Relaxed structures from a DFT study of these cases:
- the reaction Cu* + Cl* + Hacnac(g) → Cu(acnac)* + HCl(g) (acnac = 4-iminopent-2-en-2-olate) at a top Cu atom (originally bonded to 3 Cl) on CuCl(110)
- the reaction Cu(acnac)* → Cu vacancy + Cu(acnac)(g) (acnac = 4-iminopent-2-en-2-olate) at a top Cu atom (originally bonded to 3 Cl) on CuCl(110)
- the reaction Cu* + Cl* → Cu vacancy + CuCl(g) at a top Cu atom (originally bonded to 3 Cl) on CuCl(110)
- the reaction Cu* + Cl* + Hacnac(g) → Cu vacancy + Cu(acnac)(g) + HCl(g) (acnac = 4-iminopent-2-en-2-olate) at a top Cu atom (originally bonded to 3 Cl) on CuCl(110)
- the etch reaction CuCl(s) + Hacnac(g) → Cu(acnac)(g) + HCl(g) (acnac = 4-iminopent-2-en-2-olate) of bulk CuCl (F-43m)
- a top Cu atom (originally bonded to 3 Cl) carrying 1 acnac (the surface has 1 Cl fewer; acnac = 4-iminopent-2-en-2-olate) on CuCl(110)

They can include metastable forms and reference structures, such as a clean host or a free molecule. Learned potentials proposed many of the starting structures, and made any amorphous part.

A slab (C5Cl39Cu40H8NO), relaxed in r2SCAN+rVV10 with the first 32 atoms held:
94
Lattice="13.0353 0 0 -4.3451 12.2898 0 0 0 27.5" pbc="T T F"
Cl 12.092 0.632 6
Cl 7.573 3.756 6.148
Cl -0.889 9.803 6.06
Cl 0.627 3.82 6.333
Cl 3.107 6.953 6.313
Cl 5.099 0.715 6.448
Cl 9.608 7.147 6.45
Cl 5.309 10.296 6.463
Cu 8.016 5.711 7.099
Cu 1.366 5.764 7.077
Cu 10.294 0.225 7.222
Cu 11.758 2.483 7.181
Cu 5.871 2.699 7.224
Cu 3.611 8.974 7.188
Cu -2.691 9.455 7.328
Cu -1.094 11.67 7.266
Cu 2.145 3.43 7.918
Cu 6.045 8.844 7.964
Cu 6.531 0.424 8.143
Cu -1.965 7.074 8.071
Cl 1.945 0.923 8.221
Cl 4.275 4.064 8.2
Cu 4.342 6.754 8.201
Cu 12.612 0.35 8.257
Cu 8.169 3.28 8.26
Cl 10.572 4.003 8.264
Cu -0.366 9.421 8.283
Cl 8.449 10.142 8.255
Cl 1.986 10.181 8.281
Cl 8.697 0.835 8.622
Cl 6.624 6.789 8.587
Cl 0.17 7.002 8.607
Cu 11.835 2.811 9.716
Cu 5.549 2.97 9.746
Cu 3.246 9.044 9.774
Cu -1.426 12.002 9.825
Cu -3.192 9.388 9.869
Cl 1.025 3.718 10.07
Cl 5.422 9.91 10.122
Cl 5.214 0.721 10.173
Cl 9.847 6.985 10.171
Cl 3.271 6.838 10.279
Cl 11.919 0.641 10.393
Cl 7.611 3.826 10.367
Cl -1.016 9.881 10.425
Cu 1.128 5.93 10.683
Cu 5.321 12.078 10.723
Cu 7.842 6.101 10.785
Cl 4.508 3.753 11.896
Cl 11.012 3.864 11.866
Cl 2.257 10.045 11.895
Cl 2.27 0.68 11.976
Cl 8.634 9.927 11.974
Cu 2.259 3.836 12.051
Cu 10.48 6.199 12.243
Cl -0.18 7.031 12.196
Cl 6.328 7.017 12.232
Cu 6.272 9.498 12.187
Cu 5.652 0.594 12.293
Cl 8.625 1.001 12.277
Cu 3.99 5.863 12.446
Cu 0.154 0.218 12.453
Cu 8.884 3.85 12.473
Cu 0.204 9.626 12.589
Cu 1.546 5.954 13.24
Cu 9.66 8.431 13.23
Cu 3.912 9.443 13.22
Cu 5.409 11.659 13.239
Cu -0.733 2.573 13.27
Cu 8.155 6.222 13.294
Cu -0.825 11.961 13.564
Cu 5.674 2.593 13.76
Cl 0.987 3.847 13.925
Cl 3.214 7.238 14.029
Cl -1.442 9.76 14.022
Cl 11.758 0.607 14.097
Cl 7.429 4.056 14.101
H 6.984 0.343 14.209
N 6.032 0.704 14.154
Cl 5.725 9.814 14.436
Cl 10.004 6.656 14.492
H 2.003 10.479 14.946
C 5.205 0.013 14.994
O 4.087 2.844 14.954
C 3.939 0.497 15.418
C 3.536 1.882 15.523
C 1.432 11.084 15.657
H 1.49 1.647 16.093
H 0.655 10.463 16.099
H -0.925 12.123 16.101
C 2.39 2.15 16.459
H 2.203 3.218 16.521
H 2.114 11.402 16.453
H 2.604 1.747 17.451

A slab (C5Cl39Cu40H8NO), relaxed in r2SCAN+rVV10 with the first 32 atoms held:
94
Lattice="13.0353 0 0 -4.3451 12.2898 0 0 0 27.5" pbc="T T F"
Cl 12.092 0.632 6
Cl 7.573 3.756 6.148
Cl -0.889 9.803 6.06
Cl 0.627 3.82 6.333
Cl 3.107 6.953 6.313
Cl 5.099 0.715 6.448
Cl 9.608 7.147 6.45
Cl 5.309 10.296 6.463
Cu 8.016 5.711 7.099
Cu 1.366 5.764 7.077
Cu 10.294 0.225 7.222
Cu 11.758 2.483 7.181
Cu 5.871 2.699 7.224
Cu 3.611 8.974 7.188
Cu -2.691 9.455 7.328
Cu -1.094 11.67 7.266
Cu 2.145 3.43 7.918
Cu 6.045 8.844 7.964
Cu 6.531 0.424 8.143
Cu -1.965 7.074 8.071
Cl 1.945 0.923 8.221
Cl 4.275 4.064 8.2
Cu 4.342 6.754 8.201
Cu 12.612 0.35 8.257
Cu 8.169 3.28 8.26
Cl 10.572 4.003 8.264
Cu -0.366 9.421 8.283
Cl 8.449 10.142 8.255
Cl 1.986 10.181 8.281
Cl 8.697 0.835 8.622
Cl 6.624 6.789 8.587
Cl 0.17 7.002 8.607
Cu 11.828 2.794 9.711
Cu 3.26 9.004 9.709
Cu 3.292 0.002 9.809
Cu 5.43 2.936 9.786
Cu -3.232 9.289 9.854
Cl 0.985 3.765 10.044
Cl 9.832 6.951 10.182
Cl 5.417 9.866 10.16
Cl 5.42 0.726 10.254
Cl 3.27 6.83 10.285
Cl 11.894 0.63 10.391
Cl 7.57 3.824 10.352
Cl -1.103 10.004 10.362
Cu 1.128 5.971 10.705
Cu 7.806 6.081 10.793
Cu 5.32 12.014 10.768
Cl 2.205 9.937 11.819
Cl 2.188 0.904 11.866
Cl 4.4 3.793 11.902
Cl 11.083 3.903 11.881
Cu 2.15 3.877 12.039
Cl 8.649 9.887 11.981
Cl -0.211 7.06 12.223
Cu 10.459 6.219 12.269
Cl 6.3 6.977 12.275
Cu 6.001 9.461 12.277
Cl 8.831 1.081 12.352
Cu 8.923 3.999 12.377
Cu -4.153 12.256 12.377
Cu 3.942 5.884 12.515
Cu 0.086 9.455 12.506
Cu 1.267 11.729 12.798
Cu -1.313 11.538 12.977
Cu 6.859 1.654 13.277
Cu -0.702 2.601 13.28
Cu 1.529 5.977 13.292
Cu 8.133 6.25 13.302
Cu 9.668 8.453 13.304
Cu 5.585 11.701 13.337
H 4.43 1.643 13.358
Cu 3.775 9.796 13.582
N 5.09 0.998 13.789
Cl 7.432 3.817 13.992
Cl 1.018 3.87 14.02
Cl 3.17 7.329 14.034
Cl 11.923 0.604 14.1
Cl -1.404 9.756 14.198
Cl 9.949 6.635 14.527
Cl 5.854 9.796 14.496
O 2.521 11.162 14.503
C 4.874 0.944 15.135
H 2.854 1.622 15.206
H 4.045 2.901 15.351
C 3.822 1.873 15.652
C 2.131 11.385 15.697
C 5.537 0.094 16.014
H 2.503 9.47 16.532
H 3.729 1.829 16.735
C 2.703 10.518 16.774
H 3.79 10.635 16.788
H 5.265 0.182 17.057
H 2.302 10.747 17.758

A slab (C5Cl39Cu40H8NO), relaxed in r2SCAN+rVV10 with the first 32 atoms held:
94
Lattice="13.0353 0 0 -4.3451 12.2898 0 0 0 27.5" pbc="T T F"
Cl 12.092 0.632 6
Cl 7.573 3.756 6.148
Cl -0.889 9.803 6.06
Cl 0.627 3.82 6.333
Cl 3.107 6.953 6.313
Cl 5.099 0.715 6.448
Cl 9.608 7.147 6.45
Cl 5.309 10.296 6.463
Cu 8.016 5.711 7.099
Cu 1.366 5.764 7.077
Cu 10.294 0.225 7.222
Cu 11.758 2.483 7.181
Cu 5.871 2.699 7.224
Cu 3.611 8.974 7.188
Cu -2.691 9.455 7.328
Cu -1.094 11.67 7.266
Cu 2.145 3.43 7.918
Cu 6.045 8.844 7.964
Cu 6.531 0.424 8.143
Cu -1.965 7.074 8.071
Cl 1.945 0.923 8.221
Cl 4.275 4.064 8.2
Cu 4.342 6.754 8.201
Cu 12.612 0.35 8.257
Cu 8.169 3.28 8.26
Cl 10.572 4.003 8.264
Cu -0.366 9.421 8.283
Cl 8.449 10.142 8.255
Cl 1.986 10.181 8.281
Cl 8.697 0.835 8.622
Cl 6.624 6.789 8.587
Cl 0.17 7.002 8.607
Cu 5.406 2.841 9.722
Cu 3.211 8.872 9.667
Cu 11.839 2.887 9.777
Cu -3.227 9.321 9.864
Cu -1.252 12.179 9.868
Cl 0.994 3.731 10.11
Cl 5.323 0.65 10.231
Cl 9.83 6.959 10.166
Cl 5.42 9.815 10.159
Cl 7.461 3.957 10.275
Cl 3.355 6.749 10.339
Cl 11.843 0.667 10.364
Cl -1.076 9.953 10.391
Cu 5.346 12.023 10.638
Cu 1.212 5.963 10.652
Cu 7.983 6.118 11.138
Cl 2.262 9.865 11.847
Cl 2.158 0.817 11.935
Cl 4.466 3.613 11.927
Cl 10.686 3.839 11.915
Cl 8.632 9.935 11.993
Cl -0.185 7.021 12.141
Cl 8.362 0.697 12.183
Cu 2.203 3.607 12.155
Cu 10.449 6.209 12.245
Cu 6.292 9.378 12.204
Cu 8.244 3.749 12.338
Cu 1.692 12.047 12.343
Cu 0.073 0.253 12.43
Cl 6.415 6.952 12.467
Cu 0.152 9.636 12.533
Cu 12.109 2.596 13.156
Cu 3.922 5.378 13.212
Cu 1.433 5.778 13.192
Cu 9.801 8.555 13.245
Cu 3.923 9.295 13.22
Cu 5.356 11.533 13.175
Cu -0.697 11.974 13.269
Cu 6.151 3.045 13.515
Cu 8.196 6.283 13.696
Cl 11.572 0.6 13.997
Cl 0.839 3.726 13.974
Cl 2.995 7.203 14.044
Cl 5.325 0.892 14.144
Cl -1.4 9.989 14.064
H 8.543 2.319 14.228
N 7.976 3.166 14.184
Cl 10.289 6.783 14.461
Cl 5.698 9.75 14.464
O 5.41 4.667 14.605
C 8.321 4.024 15.153
H 10.407 3.556 15.252
C 6.158 5.354 15.366
C 7.567 5.179 15.495
H 5.246 7.262 15.552
C 9.562 3.711 15.931
C 5.517 6.422 16.196
H 8.012 5.771 16.285
H 9.419 2.78 16.487
H 9.814 4.5 16.635
H 4.586 6.041 16.616
H 6.17 6.785 16.987

A slab (C5Cl39Cu40H8NO), relaxed in r2SCAN+rVV10 with the first 32 atoms held:
94
Lattice="13.0353 0 0 -4.3451 12.2898 0 0 0 27.5" pbc="T T F"
Cl 12.092 0.632 6
Cl 7.573 3.756 6.148
Cl -0.889 9.803 6.06
Cl 0.627 3.82 6.333
Cl 3.107 6.953 6.313
Cl 5.099 0.715 6.448
Cl 9.608 7.147 6.45
Cl 5.309 10.296 6.463
Cu 8.016 5.711 7.099
Cu 1.366 5.764 7.077
Cu 10.294 0.225 7.222
Cu 11.758 2.483 7.181
Cu 5.871 2.699 7.224
Cu 3.611 8.974 7.188
Cu -2.691 9.455 7.328
Cu -1.094 11.67 7.266
Cu 2.145 3.43 7.918
Cu 6.045 8.844 7.964
Cu 6.531 0.424 8.143
Cu -1.965 7.074 8.071
Cl 1.945 0.923 8.221
Cl 4.275 4.064 8.2
Cu 4.342 6.754 8.201
Cu 12.612 0.35 8.257
Cu 8.169 3.28 8.26
Cl 10.572 4.003 8.264
Cu -0.366 9.421 8.283
Cl 8.449 10.142 8.255
Cl 1.986 10.181 8.281
Cl 8.697 0.835 8.622
Cl 6.624 6.789 8.587
Cl 0.17 7.002 8.607
Cu 5.406 2.842 9.724
Cu 3.212 8.873 9.668
Cu 11.838 2.888 9.779
Cu -3.227 9.321 9.864
Cu -1.251 12.181 9.869
Cl 0.995 3.732 10.11
Cl 5.323 0.65 10.231
Cl 9.831 6.96 10.166
Cl 5.422 9.815 10.159
Cl 7.461 3.959 10.274
Cl 3.356 6.749 10.339
Cl 11.843 0.667 10.363
Cl -1.075 9.954 10.391
Cu 5.345 12.022 10.638
Cu 1.214 5.966 10.65
Cu 7.983 6.121 11.137
Cl 2.263 9.864 11.848
Cl 2.157 0.817 11.935
Cl 4.465 3.612 11.924
Cl 10.688 3.839 11.914
Cl 8.633 9.935 11.992
Cl -0.184 7.021 12.141
Cl 8.362 0.697 12.184
Cu 2.202 3.608 12.155
Cu 10.45 6.208 12.244
Cu 6.293 9.377 12.204
Cu 8.243 3.754 12.337
Cu 1.692 12.046 12.342
Cu 0.072 0.254 12.429
Cl 6.414 6.95 12.469
Cu 0.151 9.636 12.53
Cu 12.113 2.598 13.158
Cu 3.923 5.374 13.218
Cu 1.437 5.782 13.191
Cu 9.804 8.557 13.244
Cu 3.924 9.294 13.22
Cu 5.358 11.534 13.174
Cu -0.699 11.973 13.267
Cu 6.154 3.04 13.514
Cu 8.194 6.281 13.696
Cl 11.573 0.601 13.997
Cl 0.84 3.73 13.975
Cl 2.999 7.204 14.046
Cl 5.324 0.89 14.143
Cl -1.399 9.988 14.065
H 8.548 2.325 14.225
N 7.978 3.169 14.182
Cl 10.286 6.782 14.459
Cl 5.699 9.75 14.464
O 5.409 4.663 14.601
C 8.32 4.027 15.152
H 10.408 3.564 15.253
C 6.151 5.349 15.367
C 7.561 5.178 15.497
H 5.278 7.274 15.575
C 9.561 3.718 15.93
C 5.505 6.409 16.204
H 8.003 5.769 16.29
H 9.42 2.786 16.486
H 9.812 4.507 16.635
H 4.551 6.041 16.581
H 6.138 6.735 17.027
